First-principles data

Formula & Symmetry & System & Functional & Remark & Energy of formation [eV per atom] \\
\hline
ordered GeSe$_{0.25}$Te$_{0.75}$ & P2/c & - & GGA-PBEsol & - & -0.1 \\
Pb4Sn4S2TeSe5 & Pm & - & vdW-DF3-opt1 & - & -0.5 \\
ordered Hf$_{0.5}$Zr$_{0.25}$Ti$_{0.25}$Si$_{2}$ & C222 & - & r2SCAN meta-GGA & - & -0.5 \\
CsRbCaH$_{4}$ & Cmcm & - & r2SCAN+rVV10 & doubtful: it includes the strain energy of another functional's geometry & -0.5 \\
NbSeTe & R3m & - & r2SCAN+SOC & doubtful: it includes the strain energy of another functional's geometry & -0.7 \\
Ge$_{2}$Bi$_{2}$Se$_{5}$ & P-3m1 & isolated sheet, 1-layer slab & rev-vdW-DF2 & - & -0.3 \\
LaYRuCu & F-43m & - & r2SCAN+SOC & doubtful: it includes the strain energy of another functional's geometry & -0.2 \\
NbVS5 & P21/m & sheet, 1 layer & DFT-LDA & doubtful: it includes the strain energy of another functional's geometry & -1.1 \\
Ag$_{7}$Al$_{3}$ & P-1 & - & GGA-PBEsol & - & -0.1 \\
Mg2TiGeN4 & Pmn21 & - & AM05 & doubtful: it includes the strain energy of another functional's geometry & -1.0 \\
YPd2ZnGa2 & P-3m1 & - & mBEEF & doubtful: it includes the strain energy of another functional's geometry & -0.8 \\
Sc2VFeO6 & P21/c & - & HSE06 hybrid DFT & doubtful: it includes the strain energy of another functional's geometry & -2.9 \\
LaTeO & Cmce & - & r2SCAN meta-GGA & - & -2.6 \\
In$_{9}$GaSnPb & Pmm2 & - & r2SCAN meta-GGA & doubtful: it includes the strain energy of another functional's geometry & 0.0 \\
BeZn3S4 & P-43m & - & GGA-PBEsol & - & -0.9 \\
Ga2AlN2P & Imm2 & - & GAM & doubtful: it includes the strain energy of another functional's geometry & -0.1 \\
Hf$_{2}$TaS$_{4}$Se$_{2}$ & P-3m1 & - & rVV10 & - & -1.4 \\
TaV$_{2}$Ru & F-43m & - & r2SCAN+SOC & doubtful: it includes the strain energy of another functional's geometry & -0.3 \\
ordered In$_{0.2}$Al$_{0.8}$As$_{0.2}$P$_{0.2}$Sb$_{0.6}$ & Cm & - & PET-MAD-S 1.6+D3(BJ) (machine-learned potential) & - & -0.3 \\
SrIr$_{2}$SnSb & P4/nmm & - & PET-OMAD-S (machine-learned potential) & - & -0.5 \\
YIr$_{2}$P$_{2}$ & P4/nmm & - & r2SCAN meta-GGA & - & -1.1 \\
TiCu$_{2}$Ni$_{3}$ & Imm2 & - & r2SCAN meta-GGA & - & -0.1 \\
ordered Cd$_{0.4}$Zn$_{0.6}$S$_{0.4}$Se$_{0.6}$ & R3m & - & HSE06 hybrid DFT & - & -0.8 \\
CrRu$_{2}$ & Pnma & - & rev-vdW-DF2 & doubtful: it includes the strain energy of another functional's geometry & 0.1 \\